| Formula | Symmetry | Case | Functional | Remark | Result |
|---|---|---|---|---|---|
| monoclinic ordered GeS0.25Se0.75 | Pm | +2% uniaxial strain along [010] | DFT-LDA | doubtful: it relaxed to a cell whose proportions differ from the given one's by over 8% | volume 22 Å³ per atom |
| monoclinic Mn2Ag2AsS6 | C2/m | C2/m order with 67% unlike pairs | HSE | not the ground state | net magnetic moment 0.6 μB per atom |